Within PET-OMat-S (machine-learned potential), CsRbCd2SbBi (space group Pma2, no. 28) (periodic 2/2 multilayer) is found to have an arithmetic mean of the Voigt and Reuss shear moduli of 9.15 GPa, a Young's modulus E in the Hill approximation of 23.16 GPa, a Poisson's ratio (Voigt–Reuss–Hill average) of 0.266, a longitudinal acoustic velocity (polycrystalline average) of 2.260 km/s, a S-wave velocity of the polycrystalline material of 1.277 km/s and a Debye temperature from elastic wave velocities of 125.6 K. Nb2S3 (space group P2_1/m, no. 11) was studied in PET-MAD-S 1.6 (machine-learned potential), where its arithmetic mean of the Voigt and Reuss shear moduli equals 40.98 GPa, its Young's modulus E in the Hill approximation equals 106.3 GPa, its maximum zone-centre phonon frequency ω_max of the modelled cell equals 408.9 cm-1, its Poisson's ratio (Voigt–Reuss–Hill average) equals 0.297, its longitudinal acoustic velocity (polycrystalline average) equals 5.252 km/s and its S-wave velocity of the polycrystalline material equals 2.823 km/s. Co2Ti4ScY (space group P-1, no. 2) (periodic 2/2 multilayer) was studied in MACE-MPA-0 (machine-learned potential), where its arithmetic mean of the Voigt and Reuss shear moduli equals 30.79 GPa, its Young's modulus E in the Hill approximation equals 82.28 GPa, its Poisson's ratio (Voigt–Reuss–Hill average) equals 0.336, its longitudinal acoustic velocity (polycrystalline average) equals 4.885 km/s, its S-wave velocity of the polycrystalline material equals 2.427 km/s and its Debye temperature from elastic wave velocities equals 311.7 K. ZrSe2 (zirconium(IV) selenide) (space group R3m, no. 160) was studied in r2SCAN+rVV10, where its arithmetic mean of the Voigt and Reuss shear moduli equals 19.26 GPa, its Young's modulus E in the Hill approximation equals 49.13 GPa, its C11 equals 123.2 GPa, its C12 equals 45.07 GPa, its C13 equals 7.96 GPa and its C33 equals 35.25 GPa. Sn2ZnMgSb4 (space group I-4, no. 82) (periodic 1/1 multilayer) was studied in SevenNet-0 (machine-learned potential), where its arithmetic mean of the Voigt and Reuss shear moduli equals 9.60 GPa, its Young's modulus E in the Hill approximation equals 26.73 GPa, its maximum zone-centre phonon frequency ω_max of the modelled cell equals 248.5 cm-1, its Poisson's ratio (Voigt–Reuss–Hill average) equals 0.392, its longitudinal acoustic velocity (polycrystalline average) equals 3.312 km/s and its S-wave velocity of the polycrystalline material equals 1.395 km/s. Zr2ScLaP4 (space group P2/m, no. 10) (periodic 1/1 multilayer) was studied in PET-OMat-S (machine-learned potential), where its arithmetic mean of the Voigt and Reuss shear moduli equals 58.56 GPa, its Young's modulus E in the Hill approximation equals 147.4 GPa, its Poisson's ratio (Voigt–Reuss–Hill average) equals 0.259, its longitudinal acoustic velocity (polycrystalline average) equals 6.032 km/s, its S-wave velocity of the polycrystalline material equals 3.441 km/s and its Debye temperature from elastic wave velocities equals 415.5 K. Hg3Cd3S4Se2 (space group P1, no. 1) (periodic 1/1 multilayer) was studied in Stillinger-Weber (force field), where its arithmetic mean of the Voigt and Reuss shear moduli equals 29.48 GPa, its Young's modulus E in the Hill approximation equals 76.05 GPa, its maximum zone-centre phonon frequency ω_max of the modelled cell equals 360.9 cm-1, its Poisson's ratio (Voigt–Reuss–Hill average) equals 0.290, its longitudinal acoustic velocity (polycrystalline average) equals 3.903 km/s and its S-wave velocity of the polycrystalline material equals 2.123 km/s. Within PET-OMAD-S (machine-learned potential), CdPb2Se3 (space group Immm, no. 71) is found to have an arithmetic mean of the Voigt and Reuss shear moduli of 20.47 GPa, a Young's modulus E in the Hill approximation of 54.35 GPa, a maximum zone-centre phonon frequency ω_max of the modelled cell of 139.2 cm-1, a Poisson's ratio (Voigt–Reuss–Hill average) of 0.328, a longitudinal acoustic velocity (polycrystalline average) of 3.154 km/s and a S-wave velocity of the polycrystalline material of 1.596 km/s. Within EAM (force field), Al2PdNiMg4 (space group P-6m2, no. 187) (periodic 1/1 multilayer) is found to have an arithmetic mean of the Voigt and Reuss shear moduli of 16.45 GPa, a Young's modulus E in the Hill approximation of 45.46 GPa, a maximum zone-centre phonon frequency ω_max of the modelled cell of 312.5 cm-1, a Poisson's ratio (Voigt–Reuss–Hill average) of 0.382, a longitudinal acoustic velocity (polycrystalline average) of 5.057 km/s and a S-wave velocity of the polycrystalline material of 2.213 km/s. Within SevenNet-l3i5 (machine-learned potential), PtAuNiGa (space group P4/mmm) (2 + 2 superlattice) is found to have an arithmetic mean of the Voigt and Reuss shear moduli of 31.31 GPa, a Young's modulus E in the Hill approximation of 88.11 GPa, a Poisson's ratio (Voigt–Reuss–Hill average) of 0.407, a longitudinal acoustic velocity (polycrystalline average) of 3.728 km/s, a S-wave velocity of the polycrystalline material of 1.477 km/s and a Debye temperature from elastic wave velocities of 201.8 K. GaAlCu2Sr2N2 (space group P4mm, no. 99) (periodic 1/1 multilayer) was studied in PET-MAD-S 1.6 (machine-learned potential), where its arithmetic mean of the Voigt and Reuss shear moduli equals 36.30 GPa, its Young's modulus E in the Hill approximation equals 94.78 GPa, its maximum zone-centre phonon frequency ω_max of the modelled cell equals 804.3 cm-1, its Poisson's ratio (Voigt–Reuss–Hill average) equals 0.305, its longitudinal acoustic velocity (polycrystalline average) equals 5.016 km/s and its S-wave velocity of the polycrystalline material equals 2.655 km/s. RhNiY2 (space group Pmma, no. 51) (periodic 1/1 multilayer) was studied in SevenNet-0 (machine-learned potential), where its arithmetic mean of the Voigt and Reuss shear moduli equals 22.21 GPa, its Young's modulus E in the Hill approximation equals 61.54 GPa, its Poisson's ratio (Voigt–Reuss–Hill average) equals 0.385, its longitudinal acoustic velocity (polycrystalline average) equals 4.330 km/s, its S-wave velocity of the polycrystalline material equals 1.870 km/s and its Debye temperature from elastic wave velocities equals 223.8 K. BiGaInCoLa (space group Pmm2, no. 25) (periodic 2/2 multilayer) was studied in PET-OMat-S (machine-learned potential), where its arithmetic mean of the Voigt and Reuss shear moduli equals 25.30 GPa, its Young's modulus E in the Hill approximation equals 66.57 GPa, its Poisson's ratio (Voigt–Reuss–Hill average) equals 0.316, its longitudinal acoustic velocity (polycrystalline average) equals 3.441 km/s, its S-wave velocity of the polycrystalline material equals 1.786 km/s and its Debye temperature from elastic wave velocities equals 204.2 K. Cd2Zn2SSeTe2 (space group C2, no. 5) (periodic 1/1 multilayer) was studied in PET-MAD-S 1.6+D3(BJ) (machine-learned potential), where its arithmetic mean of the Voigt and Reuss shear moduli equals 19.47 GPa, its Young's modulus E in the Hill approximation equals 51.91 GPa, its maximum zone-centre phonon frequency ω_max of the modelled cell equals 278.9 cm-1, its Poisson's ratio (Voigt–Reuss–Hill average) equals 0.333, its longitudinal acoustic velocity (polycrystalline average) equals 3.752 km/s and its S-wave velocity of the polycrystalline material equals 1.876 km/s. Cr4BC (space group P4/nbm, no. 125) (periodic 1/1 multilayer) was studied in SevenNet-0 (machine-learned potential), where its arithmetic mean of the Voigt and Reuss shear moduli equals 105.9 GPa, its Young's modulus E in the Hill approximation equals 285.5 GPa, its Poisson's ratio (Voigt–Reuss–Hill average) equals 0.348, its longitudinal acoustic velocity (polycrystalline average) equals 8.043 km/s, its S-wave velocity of the polycrystalline material equals 3.879 km/s and its Debye temperature from elastic wave velocities equals 622.3 K. FeVTa2 (space group P4/mmm, no. 123) was studied in PET-OMat-S (machine-learned potential), where its arithmetic mean of the Voigt and Reuss shear moduli equals 65.96 GPa, its Young's modulus E in the Hill approximation equals 177.7 GPa, its C11 equals 269.7 GPa, its C12 equals 160.0 GPa, its C13 equals 145.7 GPa and its C33 equals 303.3 GPa.